NbPdZn in Cmcm by r²SCAN -> colour parameter L* 83, a* (CIELAB colour) 1, color parameter b* 11, chroma C* 11
rhombohedral Ti$_{3}$Rh$_{4}$In in R$\bar{3}$m by r²SCAN -> Im ε$_{inter}$ at ħω = 0.5 eV 62, Im ε$_{inter}$ at ħω = 0.75 eV 39, Im ε$_{inter}$ at ħω = 1 eV 23, Im ε$_{inter}$ at ħω = 1.25 eV 23, Im ε$_{inter}$ at ħω = 1.5 eV 23, Im ε$_{inter}$ at ħω = 2 eV 16
orthorhombic AuZn$_{2}$ in Cmcm by r²SCAN -> volume 15 Å^3/atom
monoclinic Al$_{2}$Te$_{5}$ in C2/m by r2SCAN+rVV10 shifted to the HSE06 gap -> real part of the refractive index at 589 nm with the electric field 56° off the a axis 2.91, principal refractive index at 589 nm (axis inclined 20° to c) 4.61, refractive index for 589 nm light polarised parallel to the b-axis 6.63